CsRbScInF6 in F-43m
functional: r2SCAN
remark: doubtful: it includes the strain energy of another functional's geometry
energy of mixing from Cs2ScInF6 and Rb2ScInF6 in the Fm-3m structure: 1.318 meV/atom

Pd in Fm-3m, (001) surface, 9.7 Å film
functional: PBEsol
mean distance to the nearest neighbour: 2.724 Å
distance between the film's outermost nuclei: 7.686 Å
shortest distance between two atoms: 2.720 Å